Calculations on H_i point defect near the interface of a-Al2O3 on a-SiO2 (depth of 2.5 Å in amorphous Al2O3 from interface 2, 1 O neighbor(s) in charge state +1, 2 Al neighbor(s) in charge state -1) with DFT (r2SCAN) (remark: one site in one model; its depth differs with its charge; the same calculation in HSE06 missed its lab check) yield a +1/-1 CTL referenced to the VBM of amorphous Al2O3 of 2.71 eV.